orthorhombic N1 Si1 Ti3 in Cmcm | r2SCAN | Ti 3d partial density of states at the Fermi level per eV per Ti atom: 0.67 | Si 3p partial density of states at the Fermi level per eV per Si atom: 0.13 | N 2p partial density of states at the Fermi level per eV per N atom: 0.037
SmCo9Si2 in I41/amd | r2SCAN | local magnetic moment on Sm excluding 4f moments: -0.18 μ_B | local magnetic moment on Si excluding 4f moments: -0.08 μ_B
SrPdIn2 in Cmcm | r2SCAN | bulk modulus B_0: 52 GPa
trigonal Br6 Cl1 Nb3 S1 in P3m1 | r2SCAN+SOC | spin-orbit-induced spin splitting in the valence band: 3 meV | conduction-band spin splitting Δ_c: 5 meV | conduction band spin splitting parameter α_c: 0.06 eV Å